Q: What does r2SCAN+D3(BJ) give for Ta₂WSnS₈ (space group Cm) (at 1 GPa)?
A: The cell volume per atom is 19.5 Å³/atom.

Q: What does LDA give for V3S2Te4 (space group P3m1) (no spin)?
A: The calculated bandgap energy is 0.00 eV.

Q: What does LDA give for C₅H₈Se₃ (space group C2/c)?
A: The conduction-band effective mass is 2.26 m_0.

Task: estimate the r2SCAN result for inverse Heusler Fe2CoSi (space group F-43m) (+3% biaxial strain in the (001) plane).
Answer: direction-averaged in-plane stress σip (positive for tension) 7.160 GPa

Q: What does MS2 give for AlAuB₄ (space group P6/mmm)?
A: The N(E) within ~0.2 eV of EF is 0.128 states/eV per atom.

Q: What does PBEsol give for Cs4CrSnBr12 (space group R-3m)?
A: The density is 4.552 g/cm³, the mean nearest-neighbour distance is 2.805 Å, the cell length a is 7.541 Å, the c is 36.92 Å and the mean distance d_avg of the 6 nearest atoms from the Sn site is 2.622 Å.

Q: What does HSE03+SOC give for C8H9IN2O3 (space group P-1)?
A: The calculated Eg (direct) is 4.033 eV.

Q: What does SevenNet-l3i5 (machine-learned potential) give for Zn₃Hg₂Se₅ (space group R3m)?
A: The ΔEf is -0.48 eV per atom.

Task: estimate the LDA result for TaVSi₂As₂ (space group P4mm) ((110)-plane biaxial strain: +2.4%).
Answer: N(E) within ~0.2 eV of EF 0.256 states/eV per atom, total energy per atom referenced to zero strain 20.90 meV atom⁻¹ and direction-averaged in-plane stress σip (positive for tension) 9.046 GPa

Q: What does PET-OMat-S (machine-learned potential) give for Sc2SbBi (space group R-3m)?
A: The B0 is 60 GPa.

Q: What does HSE06 give for Cr₆AgSe₈ (space group R3̄)?
A: The cell volume per atom is 18.3 Å³/atom.

Q: What does PBEsol give for Li₅HCl₄ (space group I4/mmm) (uniaxial strain ∥ [110]: +1%)?
A: The cell volume per atom is 15.2 Å³/atom.